| compound | space group | case | functional | remark | net spin moment of the cell [μB] | largest spin moment on one atom [μB] |
|---|---|---|---|---|---|---|
| GeSiO4 | C2221 | N substituting for O (site 2 of 2), 12.5% N | mBJ | - | 1 | 0.613 |
| AgAlO2 | P63/mmc | neutral Ag vacancy, 32-atom cell | DFT-PBEsol | doubtful | 0.190 | 0.035 |
| cubic manganese hexafluorozirconate | Fm-3m | neutral vacant Mn site, 32-atom cell | DFT-r2SCAN | - | 13 | 4.067 |
| chalcopyrite BeSiAs2 | - | neutral vacant As site, 32-atom cell | DFT (LDA) | - | 0.923 | 0.101 |
| Bi2YO4Cl | P4/mmm | S substituting for Cl, 1 in 4 | r2SCAN+rVV10 | - | 1 | 0.357 |
| Mo3NbSe5Te3 | P3m1 | As substituting for Se (site 4 of 5), 20% As | DFT (LDA) | - | 0.001 | 0.001 |
| GaAlSc2O6 | R3 | Ca substituting for Sc (site 2 of 2), 1 in 8 | DFT-PBEsol | - | 0.999 | 0.085 |
| willemite-II trisilicon tetranitride | - | neutral vacant N site, 28-atom cell | RPBE | - | 1 | 0.102 |